DFT results

r²SCAN gives AlN in P6$_3$mc (wurtzite structure, under a constant hydrostatic pressure of 8 GPa, in tension along [2-1-10], other stresses relaxed, stress and strain counted from the hydrostatic state) a separation of the aluminum–nitrogen neighbours most extended by the load at 12.5% applied tensile strain of 1.929 Å, a separation of the aluminum–nitrogen neighbours most extended by the load at 13.8% applied tensile strain of 1.932 Å, a separation of the aluminum–nitrogen neighbours most extended by the load at 14.4% applied tensile strain of 1.933 Å and a separation of the aluminum–nitrogen neighbours most extended by the load at 14.7% applied tensile strain of 1.932 Å.